First-principles data

[HSE06 ΔSCF on r²SCAN+rVV10 geometries] bare α-Al2O3(0001), surface Al atom (bonded to 5 O; 1.5 Å below the adsorbate-free surface's top heavy atom) beside reacted SiMe3(OH) (split into C2H7OSi (on Al and O) and CH3 (on Al)), coverage 0.73 per nm² (remark: its lab check passed, but had no case like this; other products may be lower): Al 2p3/2 binding energy shift relative to the substrate peak = 0.26 eV